Calculated properties

With transition-state theory on PBEsol with r2SCAN+rVV10's prefactor, we obtain for Ta/Cu(110) (single adatom) (remark: the same calculation in r2SCAN+rVV10 missed its lab check on barriers; the adatom is metastable, as it's lower once it enters or rearranges the surface; the prefactor is assumed, and may be tenfold off; only a scale, as the barrier is under 3 kT) a rate per path of hopping in the easiest direction (25 °C) of 2.7e+11 s⁻¹, a rate per path of hopping in the easiest direction (100 °C) of 4.5e+11 s⁻¹, a rate per path of hopping in the easiest direction (250 °C) of 8e+11 s⁻¹ and a rate per path of hopping in the easiest direction (400 °C) of 1.1e+12 s⁻¹.